First-principles data

SrLaCoO4 (I4mm), at 300 K
functional: r²SCAN+U
median mean free path of heat-carrying phonons: 44 nm
thermal-conductivity-weighted median phonon group velocity: 3.4 km/s
median relaxation time of heat-carrying phonons: 9.9 ps

NiCrO(PO4) (No. 15), temp. 300 K
functional: r²SCAN+U
median mean free path of heat-carrying phonons: 41 nm
thermal-conductivity-weighted median phonon group velocity: 4.1 km/s
median relaxation time of heat-carrying phonons: 11 ps

Na2Si2S5 (No. 63), temp. 300 K
functional: r2SCAN
median mean free path of heat-carrying phonons: 9.5 nm
thermal-conductivity-weighted median phonon group velocity: 1.9 km/s
median relaxation time of heat-carrying phonons: 5.0 ps

Er3O2F5 (No. 62), temp. 600 K
functional: r2SCAN
median mean free path of heat-carrying phonons: 7.1 nm
thermal-conductivity-weighted median phonon group velocity: 2.3 km/s
median relaxation time of heat-carrying phonons: 2.9 ps

Zn3FeCr8S16 (No. 160), temp. 600 K
functional: r2SCAN
median mean free path of heat-carrying phonons: 66 nm
thermal-conductivity-weighted median phonon group velocity: 3.2 km/s
median relaxation time of heat-carrying phonons: 14 ps

MgZn2S3 (No. 36), temp. 300 K
functional: r2SCAN
median mean free path of heat-carrying phonons: 290 nm
thermal-conductivity-weighted median phonon group velocity: 2.7 km/s
median relaxation time of heat-carrying phonons: 97 ps

In2SiO5 (No. 58), temp. 300 K
functional: r2SCAN
median mean free path of heat-carrying phonons: 62 nm
thermal-conductivity-weighted median phonon group velocity: 2.7 km/s
median relaxation time of heat-carrying phonons: 18 ps

Ca6Sn2NH (No. 225), temp. 600 K
functional: r2SCAN
median mean free path of heat-carrying phonons: 13 nm
thermal-conductivity-weighted median phonon group velocity: 2.6 km/s
median relaxation time of heat-carrying phonons: 4.5 ps

YCuZnAs2 (No. 156), temp. 300 K
functional: r2SCAN
median mean free path of heat-carrying phonons: 30 nm
thermal-conductivity-weighted median phonon group velocity: 2.5 km/s
median relaxation time of heat-carrying phonons: 11 ps

Sn2Se3S (Pm), at 300 K
functional: r²SCAN+rVV10
median mean free path of heat-carrying phonons: 41 nm
thermal-conductivity-weighted median phonon group velocity: 2.4 km/s
median relaxation time of heat-carrying phonons: 14 ps

Dy2O2(CN2) (No. 164), temp. 600 K
functional: r2SCAN
median mean free path of heat-carrying phonons: 12 nm
thermal-conductivity-weighted median phonon group velocity: 2.6 km/s
median relaxation time of heat-carrying phonons: 4.4 ps

InSiTe3 (C2/m), at 600 K
functional: r²SCAN+rVV10
median mean free path of heat-carrying phonons: 25 nm
thermal-conductivity-weighted median phonon group velocity: 2.0 km/s
median relaxation time of heat-carrying phonons: 12 ps

Sr6InCr(BO3)6 (No. 148), temp. 300 K
functional: r²SCAN+U
median mean free path of heat-carrying phonons: 26 nm
thermal-conductivity-weighted median phonon group velocity: 3.2 km/s
median relaxation time of heat-carrying phonons: 7.3 ps

Sc2Se2S (No. 71), temp. 300 K
functional: r2SCAN
median mean free path of heat-carrying phonons: 35 nm
thermal-conductivity-weighted median phonon group velocity: 2.8 km/s
median relaxation time of heat-carrying phonons: 12 ps

half-Heusler VRuSb (No. 216), temp. 300 K
functional: r2SCAN
median mean free path of heat-carrying phonons: 65 nm
thermal-conductivity-weighted median phonon group velocity: 2.5 km/s
median relaxation time of heat-carrying phonons: 20 ps

SrW2O6 (C2/m), at 300 K
functional: r²SCAN+U
median mean free path of heat-carrying phonons: 22 nm
thermal-conductivity-weighted median phonon group velocity: 2.3 km/s
median relaxation time of heat-carrying phonons: 9.6 ps

AgCuHgSnS4 (No. 82), temp. 300 K
functional: r2SCAN
median mean free path of heat-carrying phonons: 27 nm
thermal-conductivity-weighted median phonon group velocity: 1.5 km/s
median relaxation time of heat-carrying phonons: 17 ps

Sn2O3 (No. 148), temp. 600 K
functional: r²SCAN+rVV10
median mean free path of heat-carrying phonons: 81 nm
thermal-conductivity-weighted median phonon group velocity: 2.9 km/s
median relaxation time of heat-carrying phonons: 26 ps

Zr4O5N2 (No. 108), temp. 300 K
functional: r2SCAN
median mean free path of heat-carrying phonons: 83 nm
thermal-conductivity-weighted median phonon group velocity: 4.4 km/s
median relaxation time of heat-carrying phonons: 13 ps

Zn2InSbO6 (No. 146), temp. 300 K
functional: r2SCAN
median mean free path of heat-carrying phonons: 41 nm
thermal-conductivity-weighted median phonon group velocity: 3.0 km/s
median relaxation time of heat-carrying phonons: 12 ps

MnZrF6 (No. 148), temp. 300 K
functional: r²SCAN+U
median mean free path of heat-carrying phonons: 2.0 nm
thermal-conductivity-weighted median phonon group velocity: 2.1 km/s
median relaxation time of heat-carrying phonons: 0.90 ps

CsBe4(BO3)3 (No. 62), temp. 300 K
functional: r2SCAN
median mean free path of heat-carrying phonons: 9.6 nm
thermal-conductivity-weighted median phonon group velocity: 2.4 km/s
median relaxation time of heat-carrying phonons: 3.4 ps

NiScF6 (R-3), at 300 K
functional: r²SCAN+U
median mean free path of heat-carrying phonons: 12 nm
thermal-conductivity-weighted median phonon group velocity: 3.1 km/s
median relaxation time of heat-carrying phonons: 3.9 ps

K3Tl3SnO8 (No. 166), temp. 300 K
functional: r2SCAN
median mean free path of heat-carrying phonons: 23 nm
thermal-conductivity-weighted median phonon group velocity: 2.3 km/s
median relaxation time of heat-carrying phonons: 9.2 ps